Q: What does r²SCAN+rVV10 give for a bilayer of BiTeBr (Br-Bi-Te from the bottom) on BiTeBr (Te-Bi-Br from the bottom) sliding from AbC AcB to AbC BaC stacking (anion positions in capital letters, lowest atomic plane first) (remark: not checked against measurements)?
A: The sliding barrier per area is 1.185 meV/Å², the peak interlayer shear stress is 246 MPa, the 2D elastic constant C11 of one layer is 32.3 N/m and the 2D elastic constant C12 of one layer is 8.6 N/m.